Simulation summary

When orthorhombic Sr$_{2}$In$_{3}$N$_{2}$ [No. 59] is calculated with r2SCAN meta-GGA, the ΔH$_{f}$ is -0.5 eV per atom.
We ran r²SCAN+rVV10 on triclinic In$_{2}$SnO$_{5}$ [No. 2] (NSP calculation) and found that its ΔH$_{f}$ is -1.8 eV per atom.
When NiMo2N3 [P63/mmc] is calculated with r2SCAN meta-GGA, the ΔH$_{f}$ is -0.3 eV per atom.
We ran r2SCAN meta-GGA on monoclinic Ti$_{2}$TaC [No. 11] and found that its ΔH$_{f}$ is -0.5 eV per atom.
When AuRuO2 [Imm2] is calculated with r2SCAN meta-GGA, the ΔH$_{f}$ is -0.7 eV per atom.
We ran r²SCAN+rVV10 on LaScC2 [Pnma] and found that its ΔH$_{f}$ is -0.4 eV per atom.
When hexagonal CsCdAs [No. 187] (NSP calculation) is calculated with r²SCAN+rVV10, the ΔH$_{f}$ is -0.5 eV per atom.
When tetragonal NiCuSi$_{2}$ [No. 119] is calculated with r2SCAN meta-GGA, the ΔH$_{f}$ is -0.3 eV per atom.
We ran r2SCAN meta-GGA on trigonal Co$_{2}$VO$_{6}$ [No. 162] and found that its ΔH$_{f}$ is -1.6 eV per atom.
When hexagonal BaAgSb [No. 187] is calculated with r²SCAN+rVV10, the ΔH$_{f}$ is -0.9 eV per atom.
When trigonal TbSn₃Bi₅ [P3m1] is calculated with r²SCAN+rVV10, the ΔH$_{f}$ is -0.2 eV per atom.
When rhombohedral MnFe$_{4}$N$_{5}$ [No. 160] is calculated with r2SCAN meta-GGA, the ΔH$_{f}$ is -0.2 eV per atom.
When ZrTiVO6 [Ama2] is calculated with r²SCAN+U, the ΔH$_{f}$ is -3.1 eV per atom.
We ran r²SCAN+rVV10 on trigonal GeBN$_{2}$Cl [No. 143] and found that its ΔH$_{f}$ is -0.8 eV per atom.
We ran r2SCAN meta-GGA on orthorhombic Cr$_{4}$B [No. 63] and found that its ΔH$_{f}$ is 0.0 eV per atom.
We ran r²SCAN+rVV10 on monoclinic CuSc$_{2}$TeO$_{6}$ [No. 8] and found that its ΔH$_{f}$ is -2.4 eV per atom.
When tetragonal MgCoCu [No. 115] is calculated with r2SCAN meta-GGA, the ΔH$_{f}$ is 0.0 eV per atom.
We ran r2SCAN meta-GGA on triclinic Cu$_{3}$VO$_{6}$ [No. 2] and found that its ΔH$_{f}$ is -1.3 eV per atom.
When orthorhombic Ni$_{2}$Fe$_{3}$Te$_{3}$ [No. 63] is calculated with r2SCAN meta-GGA, the ΔH$_{f}$ is 0.1 eV per atom.
We ran r²SCAN+rVV10 on tetragonal ZrMoO$_{5}$ [No. 139] and found that its ΔH$_{f}$ is -2.6 eV per atom.
When Sr2CaH6 [Pnma] is calculated with r2SCAN meta-GGA, the ΔH$_{f}$ is -0.7 eV per atom.
When monoclinic CdTeO$_{2}$F$_{2}$ [No. 13] is calculated with r2SCAN meta-GGA, the ΔH$_{f}$ is -1.7 eV per atom.
We ran r2SCAN meta-GGA on triclinic Li$_{3}$HTeO$_{5}$ [No. 2] and found that its ΔH$_{f}$ is -1.7 eV per atom.
When monoclinic Mn$_{2}$Rh$_{3}$O$_{7}$(OH) [No. 8] is calculated with r2SCAN meta-GGA, the ΔH$_{f}$ is -1.3 eV per atom.
When Fe2OSe2 [Imm2] is calculated with r2SCAN meta-GGA, the ΔH$_{f}$ is -0.7 eV per atom.
When monoclinic Tl$_{2}$Ba$_{2}$GeSe$_{5}$ [No. 4] is calculated with r2SCAN meta-GGA, the ΔH$_{f}$ is -1.2 eV per atom.
When hexagonal ZrTi$_{2}$CdC$_{2}$ [No. 194] is calculated with r2SCAN meta-GGA, the ΔH$_{f}$ is -0.8 eV per atom.
When tetragonal Hg₂AsBr [I4̄2d] is calculated with r²SCAN+rVV10, the ΔH$_{f}$ is -0.2 eV per atom.
We ran r²SCAN+rVV10 on rhombohedral Ge$_{3}$TaSb$_{23}$Se$_{43}$ [No. 146] and found that its ΔH$_{f}$ is -0.2 eV per atom.
We ran GGA-PBEsol on hexagonal Ta$_{2}$Ir$_{5}$Si [No. 189] and found that its ΔH$_{f}$ is -0.7 eV per atom.
When monoclinic YSnVS$_{5}$ [No. 11] is calculated with r²SCAN+rVV10, the ΔH$_{f}$ is -1.3 eV per atom.
When monoclinic PbHfO$_{4}$ [No. 13] is calculated with r2SCAN meta-GGA, the ΔH$_{f}$ is -2.4 eV per atom.